compound	symmetry	theory	shear modulus [GPa]	Young's modulus [GPa]
FeRh5Ga4	P4/mmm	r2SCAN+rVV10	86	228